Simulation summary

compound, space group, case, theory, remark, result
niobium trialuminide, I4/mmm, "off-center substitutional Cl at the Nb site, D0_22 structure", LAK + defect scattering theory, "not checked against measurements; only the initial slope, as a whole at.% may add far less", direction-averaged residual resistivity per atomic percent in the dilute limit 137 μΩ cm per at.%
surface reaction AlH(CH3CH(CH3)O)(ads) → AlH(ads) + CH3CH(CH3)O(ads) on Al3Ti(110) with Al termination, -, -, harmonic transition-state theory on r2SCAN+rVV10//rev-vdW-DF2, the same calculation in rev-vdW-DF2 missed its lab check on barriers; the saddle has no imaginary mode on a rigid slab, "base-10 logarithm of the forward reaction rate constant in s⁻¹ at 200 °C 6.4; base-10 logarithm of the forward reaction rate constant in s⁻¹ at 300 °C 7.5; base-10 logarithm of the forward reaction rate constant in s⁻¹ at 400 °C 8.2; lg(k_rev/s⁻¹) at 300 °C, site-normalised, unit coverages 10.8"
Si, Fd-3m, "In on Si's site at the Lomer edge dislocation, Burgers vector 1/2⟨110⟩, line along ⟨110⟩, glide plane (001), core structure: 5/7 ring, one defect per 15.4 Å of line", r²SCAN, the crystal between the cell's cores is strongly sheared, "nearest-neighbor distance of In in bulk, q = -1 2.51 Å; Lowdin charge of In, bulk defect in charge state -1 -0.07 e"
[FeF6]3− in water, -, "high-spin octahedral, S = 5/2", ωB97M-V/SMD//B3LYP-D4 with 12 explicit outer waters, -, total IAO charge on the outer water molecules -0.69 e
benzaldehyde adsorbed on bare Mo(110), -, "adsorbed as the whole molecule, 0.89 per square nanometre", vdW-DF2, -, "min. d(O–Mo), adsorbate O to surface Mo 2.05 Å"
polar orthorhombic HfO2 (space group 29) with cation-site Ba at 3.12% and compensating O vacancies on 1.56% of the O sublattice, -, "(111) film, -1% biaxial strain, Hf31BaO63 SQS cell, homogeneous polarization switching via Pbcm with O crossing the cation planes", LDA, the same calculation in r2SCAN+rVV10 missed its lab check; real films switch at far lower fields, "forward-switching intrinsic Ec, from the steepest gradient of the energy–polarization path 20.0 MV/cm; theoretical intrinsic coercivity from the steepest slope of the polarization-reversal path, backward 22.6 MV/cm"
indium gallium zinc oxide, R3m, "Au-on-Zn substitution, ordered host, defect charge +1, carrier scattering of phonons omitted, direction-averaged", HSE06 (partly with r2SCAN force constants) + T-matrix and Boltzmann transport, "the same calculation in r2SCAN missed its lab check on dopants that give free carriers; the defect's scattering is probably a little low; the real, disordered material conducts heat much less well", defect concentration nd that lowers κL by 10% at 300 K 1.3e+19 cm^-3; defect concentration nd that lowers κL by 50% at 300 K 3.1e+20 cm^-3
unsupported 6-cation-layer Hf0.5Zr0.5O2 (001) slab cleaved from the monoclinic P21/c phase, -, "interleaved Hf and Zr planes, both faces modified with 2 NH-for-O replacement(s) each per 27 Å² cell", r2SCAN+rVV10, not checked against measurements; sensitive to the arrangement of H, unsigned vacuum potential jump ΔV_vac between opposite faces 0.41 eV; IP − IP_bare (each from the bulk valence band edge and averaged over both faces) -1.67 eV
the gas-phase dissociative electron attachment e⁻ + PtH2 → PtH + H⁻, -, -, ωB97M-V//ωB97X-D3(BJ), "not checked against measurements; includes a large, rough spin-orbit shift", thermodynamic energy threshold E_thr at 0 K 2.10 eV
amorphous In-Zn oxide (In:Zn = 1:1), -, "Zn atom (bonded to 4 O at 1.95 to 2.16 Å), defect-free, quenched sample 3", HSE06 on r2SCAN geometries, such values missed their lab check; a learned potential made the glass, zinc-67 quadrupolar coupling C_Q 50.3 MHz
a-MgAl2O4, -, "reaction Al-O + H2O → Al-OH + H-O of one molecule with one Al-O bond, one bond chosen as representative, 1.78 Å long, coordination 4 O at the attacked Al and 3 Al at the leaving O, angles to the bond at that O 112° and 117°", rev-vdW-DF2 on r2SCAN+rVV10 geometries, the same calculation in r2SCAN+rVV10 missed its lab check on reaction energies; a learned potential made the glass; other bonds change too; the search is unsure in glasses with a metal; the attacked bond doesn't fully break, reaction energy relative to the gas-phase molecule and the pristine glass (negative = exothermic) 0.98 eV
ZrCo3B2, R-3m, r2SCAN structure, LAK + Boltzmann transport with a constant mean free path, not checked against measurements, "three-axis-averaged transverse orbital Δρ/ρ(0) at Bℓ = 100 T nm (ℓ the mean free path) 1.5 %; three-axis-averaged transverse orbital Δρ/ρ(0) at Bℓ = 1000 T nm (ℓ the mean free path) 33 %; orbital Δρ/ρ (B ∥ I, three-axis average, Bℓ = 100 T nm) 0.76 %; orbital Δρ/ρ (B ∥ I, three-axis average, Bℓ = 1000 T nm) 12 %"
reaction MoH(Cp)* → MoH* + (Cp)* on Mo/N-terminated β-Mo2N(001), -, -, harmonic transition-state theory on rev-vdW-DF2, "this method missed its lab check on barriers; only an estimate, as no saddle converged", "base-10 logarithm of the forward reaction rate constant in s⁻¹ at 200 °C -3.1; base-10 logarithm of the forward reaction rate constant in s⁻¹ at 300 °C -0.3; base-10 logarithm of the forward reaction rate constant in s⁻¹ at 400 °C 1.6; lg(k_rev/s⁻¹) at 300 °C, site-normalised, unit coverages 7.4"
copper, Fm-3m, "interstitial oxygen atom paired with a substitutional sulfur atom on the copper site, 108-site supercell, pair separation 3.85 Å, 1 common host neighbor, O coordinated by 6 Cu", PBEsol on rescaled r2SCAN geometries, not checked against measurements, Eb (positive if bound) -0.006 eV
an isolated pair of neutral Sn and Sb atoms, -, "lowest electronic state found, relative to the separate atoms", scalar-relativistic Hartree-Fock, not checked against measurements, potential energy of interaction with the atoms 0.35 Å apart 9412.8 eV; potential energy of interaction with the atoms 0.4 Å apart 6570.3 eV; potential energy of interaction with the atoms 0.45 Å apart 4785.0 eV; potential energy of interaction with the atoms 0.5 Å apart 3564.6 eV; potential energy of interaction with the atoms 0.6 Å apart 2031.0 eV; potential energy of interaction with the atoms 0.7 Å apart 1187.9 eV
*CHOH → *CH + *OH on the Si-terminated (110) facet of Mo3Si, -, -, r2SCAN+rVV10//rev-vdW-DF2, not checked against measurements, energy of reaction with all species adsorbed separately -0.97 eV
m-hafnium oxide, -, "interstitial Zr, in the lowest-energy configuration along its migration path", HSE06, a rival form or path lies close; not checked against measurements, "lowest principal value of the force dipole tensor at defect charge q = +4, Fermi level at the top of the valence band (positive when it dilates the crystal) 17.4 eV; elastic dipole tensor, middle principal component, q = +4, EF at VBM, positive if the defect expands the lattice 33.7 eV; largest elastic dipole eigenvalue at charge +4, Fermi energy at the valence-band maximum (positive if the lattice expands) 34.7 eV"
hydroxyl-covered α-Al2O3(0001) surface bearing 15.3 bridging OH groups nm⁻², -, "reaction O-H* + CoCp2 → O-Co(C5H5)* + CpH (first ligand exchange), 1.37 nm² supercell", rev-vdW-DF2//r2SCAN+rVV10, r2SCAN+rVV10 missed its lab check on barriers; a higher saddle may lie on the way; a lower path may exist; a spin crossing wasn't calculated; includes a rearrangement after desorption; its electronic state is in doubt; the path was followed in a higher electronic state, "overall activation energy, largest rise from any state to a later one, with desorption included 2.67 eV"
amorphous Si3N4 with 4.3 NH2 and 4.3 NH per 100 Å² of surface, -, "tetrakis(dimethylamido)molybdenum adsorbed, surface cell area 1.16 nm²", optB88-vdW//r2SCAN+rVV10, not checked against measurements; one patch of a glass that a learned potential made; the reference surface relaxed to a lower form; the slab has a lower form, ΔE_ads for the molecularly adsorbed state (negative = stable) -1.03 eV
bond-breaking step that turns adsorbed HCN into adsorbed CN plus hydrogen adatom on Al/Ni-terminated NiAl(110), -, -, r2SCAN+rVV10//rev-vdW-DF2, not checked against measurements, energy of reaction with all species adsorbed separately -0.13 eV
Zn/Ru(0001) adlayer system with atomic Zn, -, supercell area of 1.02 nm², rev-vdW-DF2, -, "Φ at 1.0 adsorbates per nm² 4.90 eV; mean net charge per adsorbate from Bader analysis, coverage 1.0 per nm² 0.21 e; Φ at 15.7 adsorbates per nm² 4.75 eV; mean net charge per adsorbate from Bader analysis, coverage 15.7 per nm² 0.09 e"
bare Co(0001) surface, -, "WF6 adsorbed, surface cell area 0.84 nm²", r2SCAN+rVV10, -, "shortest adsorbate–surface W–Co distance (W of the adsorbate, Co of the surface) 2.33 Å; shortest adsorbate–surface F–Co distance (F of the adsorbate, Co of the surface) 2.09 Å; percentage elongation of the most stretched W-F bond of the adsorbate 20 %; Bader charge of the adsorbate -1.30 e"
"dissociative attachment of a free electron to RuHCl2 (gas phase, products RuHCl⁻ and Cl)", -, -, B2GP-PLYP-D3(BJ)//ωB97X-D3(BJ), not checked against measurements, thermodynamic energy threshold E_thr at 0 K 1.55 eV
layer of adsorbed (CH3)3CN on silicon-terminated TaSi2 (10-12), -, supercell area of 2.04 nm², rev-vdW-DF2, -, "Φ at 3.9 adsorbates per nm² 3.40 eV; mean net charge per adsorbate from Bader analysis, coverage 3.9 per nm² -1.33 e"
amorphous SiO2 with 4.1 OH per nm², -, "band of the C-H stretch of CH2 bonded to C and N (the lower in wavenumber of 2 such; one mode per cell) at the reacting site after the step O-H* + Hf(NEtMe)4 → O-Hf(NEtMe)3* + HNEtMe, 1.5 nm² cell", r2SCAN+rVV10, "not checked against measurements; one small patch, and a learned potential made the glass; the product may have lower forms", IR intensity per cell with the field normal to the surface 13 km/mol
gas-phase reaction GaH2(OtBu) → GaH2 + OtBu, -, -, PBE0-D3(BJ), not checked against measurements, reaction enthalpy for bond cleavage at 298 K 378.8 kJ mol⁻¹; reaction entropy at 298 K and 1 bar 168 J/(mol K)
amorphous Ga2O3, -, "O atom (neighbours Ga at 1.89 Å (which has 5 O), Ga at 1.90 Å (4 O), Ga at 1.93 Å (4 O); 3.84 Å from the defect) at an O vacancy (charge +2; the missing O was bonded to 3 Ga; nearest metals Ga at 1.7 Å, Ga at 2.0 Å, Ga at 2.0 Å, Ga at 3.0 Å and Ga at 3.5 Å)", r2SCAN with half a core hole, such values missed their lab check; a learned potential made the glass; includes a lasting rearrangement of the glass, defect-induced shift of the same atom's O K-edge onset 0.30 eV; O K-edge XAS spectral centroid relative to that of the same atom in the absence of the defect -0.45 eV
rutile tin dioxide, P42/mnm, "Fe-on-Sn substitution, charge 0, spin 2, about D2h symmetry, nucleus: Sn with 6 O at 2.04 to 2.08 Å, 3.7 Å from the atom with the most spin, mean of 4 alike", HSE06, the isotropic part lacks core polarization, principal ¹¹⁹Sn hyperfine coupling constant of smallest magnitude -7.07 MHz; principal ¹¹⁹Sn hyperfine coupling constant of intermediate magnitude -7.50 MHz; largest-magnitude ¹¹⁹Sn A-tensor principal component -11.7 MHz
amorphous In2O3, -, "In atom (bonded to 6 O at 2.12 to 2.35 Å), defect-free quenched configuration #2", HSE06 on r2SCAN geometries, "such values missed their lab check, which had only other elements; a learned potential made the glass; the sign means little, as η is near 1", quadrupole coupling constant C_Q of ¹¹⁵In 169 MHz
"layered hexagonal Al0.67Sc0.33N alloyed with Ga (16.7% of the cation sublattice), flat layers imposed", -, "in-plane cell vectors of the wurtzite phase's (0001) plane scaled by +3% biaxial strain, one special quasi-random Al24Sc16Ga8N48 cell", r²SCAN, the same calculation in HSE06 missed its lab check, calculated energy gap (counting any defect levels) 1.96 eV
the reaction CH3N* → CH2N* + H* on Al/Rh-terminated RhAl(110), -, -, optB88-vdW//rev-vdW-DF2, the same calculation in rev-vdW-DF2 missed its lab check, Ea from the adsorbed reactant 0.98 eV
BN, F-43m, "interstitial F, charge +1, no free-carrier scattering, 1e20 defects/cm³", PBEsol (partly with r2SCAN force constants) + T-matrix and Boltzmann transport, "the same calculation in r2SCAN missed its lab check on dopants that give free carriers; the defect's scattering is probably a little low; from a small supercell, whose images affect the defect strongly", reduction in lattice thermal conductivity at 300 K 46 %; thermal resistivity increment ΔW (300 K) 0.97 m K/kW